Calculated properties

At the MACE-MPA-0 (machine-learned potential) level, oxygen at the nitrogen position in Hf₄C₃N (space group P4/mmm) (under +1.6% of biaxial strain in the (001) plane, 1 in 4) shows a substitution energy of -1.70 eV. At the DFT (PBE) level, boron at the carbon position in 2H-carborundum (space group P6₃mc) (1 in 18) (remark: doubtful: it includes the strain energy of another functional's geometry) shows a substitution energy of 2.18 eV.